Computed values

compound; symmetry; system; theory; remark; result
the reaction AlH(CH3)2* → AlH(CH3)* + CH3* on Al/Ni-terminated NiAl(110) precovered with 22.4 Ni per nm²; -; 0.94 nm² cell; harmonic transition-state theory on rev-vdW-DF2; "this method missed its lab check on clean surfaces' barriers; the surface itself rearranges"; log10 of the reaction probability per collision from the gas (300 °C) 0.0
bare Mo(110) surface; -; gain peak (mostly the scissor of NH2 bonded to two Mo) in the infrared difference spectrum (after less before, reacting groups only, field normal to the surface, 20 cm-1 line width) of the step NH3 → NH2* + H* (NH3 dissociates at a bond to H), A_cell = 1.1 nm²; r2SCAN+rVV10; "not checked against measurements; the product may have lower forms"; infrared intensity gained (per cell, as that of one line of the same height) 33 km/mol
Ta2Si; I4/mcm; free-standing 0.39 nm thick (101) film, 6 atomic layers, both faces Ta-terminated and cut 0.34 Å above the next Si layer; r²SCAN; this method missed its lab check on elements' work functions; work function 4.15 eV
ferroelectric o-phase (Pca21) Hf0.5Zr0.5O2 (001) layer between two grounded O-terminated RuO2 (100) contacts; -; 8 cation planes thick, ordered alloy, rutile RuO2 strained to fit the film, abrupt single-domain model, polarization counted from cubic fluorite, with 1/2 O added for each outermost cation at its top interface, polarized away from the top interface; RPBE on r2SCAN+rVV10 geometries; "the same calculation in HSE06 missed its lab check; sensitive to spin; the film became distorted at an interface"; "electron barrier (interface that the polarization points away from) 3.71 eV; electron barrier (interface that the polarization points toward) 1.98 eV; hole barrier (interface that the polarization points away from) 0.46 eV; hole barrier (interface that the polarization points toward) 2.19 eV"
H elimination from cyclo[C(CH2CH3)CH2CH2CHCH]* giving EtCpH* + H* on Ir(100); -; EtCpH: 1-ethylcyclopentadiene; rev-vdW-DF2; -; "C-H distance in the transition state (breaking bond) 1.41 Å; magnitude of the transition state's imaginary frequency (rigid slab) 651 cm-1; net Bader charge on the adsorbate in the transition state -0.11 e; zero-point correction to the forward barrier -0.10 eV"
gas-phase dissociative electron attachment e⁻ + SbH(tBu)2 → SbH(tBu)⁻ + tBu; -; -; B2GP-PLYP-D3(BJ)//ωB97X-D3(BJ); not checked against measurements; thermochemical threshold energy at 0 K 0.86 eV
ferroelectric Pca2_1 ZrO2(001) film sandwiched between Ru(0001) electrodes under short-circuit conditions; -; 8 cation planes thick, hcp Ru strained to fit the film, abrupt single-domain model, polarization counted from cubic fluorite, polarized from bottom to top, with one O moved from the film's outermost layer into the electrode at the bottom interface, one per 80 Å², neutral cell, planes counted from the interface that the polarization points away from; r2SCAN+rVV10; "not checked against measurements; the electrode is strained by up to 5.5%"; "defect-induced band shift relative to the Fermi level in cation plane 7 -0.03 eV; defect-induced band shift relative to the Fermi level in cation plane 8 0.00 eV"
the gas-phase oxidative addition Rh(CH2CHCH2)(CO)2 + CH3OH → RhH(CH2CHCH2)(CH3O)(CO)2; -; -; transition-state theory with Eckart tunneling on ωB97M-V//ωB97X-D3(BJ); "this method missed its lab check on rates; may be far slower at low pressure"; "log10 of the rate constant in cm³ molecule⁻¹ s⁻¹ (100 °C, high-pressure limit) -38.4; log10 of the rate constant in cm³ molecule⁻¹ s⁻¹ (200 °C, high-pressure limit) -33.4; log10 of the rate constant in cm³ molecule⁻¹ s⁻¹ (300 °C, high-pressure limit) -30.1; log10 of the rate constant in cm³ molecule⁻¹ s⁻¹ (400 °C, high-pressure limit) -27.8"
a-Ga2O3 with interstitial Cl; -; charge -1, as a chloride ion, with Cl bonded to Ga at 2.63 Å; r²SCAN; a learned potential made the glass; "highest harmonic wavenumber of the defect's atoms, with the host held 228 cm-1; Bader charge of that Cl -0.72 e"
the third transition state in the aqueous cleavage of the Si-O bond of SiF3-OSiH3 (a cluster model of SiO2) by H3PO4; -; "6 further explicit waters, etchant at 1 mol/L, associative path; at this point: 3 H transfers"; B3LYP-D4/C-PCM; -; "Si-O distance (bond to the leaving group) 1.835 Å; magnitude of the imaginary frequency 672 cm-1"
α-Al2O3; R-3c; F on O's site next to Zn on Al's site, charge -1, spin 1/2, about C1 symmetry, nucleus: Al with 5 O at 1.83 to 2.00 Å, 3.27 Å from the atom with the most spin; HSE; "this charge is never the stable one; the isotropic part lacks core polarization"; "principal ²⁷Al hyperfine value (smallest in size) 383 MHz; principal ²⁷Al hyperfine value (middle in size) 383 MHz; principal ²⁷Al hyperfine value (largest in size) 434 MHz"
rutile O2Ti; P42/mnm; Mo incorporated on the Ti sublattice, charge +1, spin 1/2, about Cs symmetry, nucleus: Ti with 6 O at 1.91 to 2.02 Å, 2.99 Å from the atom with the most spin, mean of 2 alike; r2SCAN on HSE06 geometries; its structure isn't quite that of the measured centre; net spin on the atom (in its Voronoi cell) 0.019 electrons